Calculated properties

[r²SCAN+rVV10] Cl-covered Si(001)-2×1, strained by +3.0% in its plane, reaction H2(g) + Cl* → H* + HCl(g) (exchange with a surface group; the two bonds swap partners) at a surface Si atom, 2.51 nm² cell (remark: not checked against measurements): adsorption energy before reaction (negative if bound) = -0.03 eV, reaction energy (from the separated reactants to the separated products) = 0.79 eV, reaction energy (from the separated reactants to the adsorbed products, before desorption) = 0.65 eV, desorption energy of the gaseous product = 0.14 eV
[RPBE//r²SCAN+rVV10] SiO2 (amorphous, free surface OH: 1.4 nm⁻²), etch step (*O)SiF3 + HF(g) → *OH + SiF4(g) (HF breaking the last Si-O back bond; once the site has reacted with 2 HF), Si site, reactant r(Si-F) = 1.56, 1.57, 1.58 Å and r(Si-O) = 1.59 Å, rupture of the 1.59 Å bond, A_cell = 1.45 nm² (remark: not checked against measurements; one patch of a glass that a learned potential made; one site of one small amorphous model; the surface is metastable, as it has a lower form): adsorption energy before reaction (negative if bound) = 0.04 eV, reaction energy (from the separated reactants to the separated products) = -0.30 eV, reaction energy (from the separated reactants to the separated products, at the best site found) = -0.47 eV, reaction energy (from the separated reactants to the adsorbed products, before desorption) = 0.08 eV, desorption energy of the gaseous product = -0.38 eV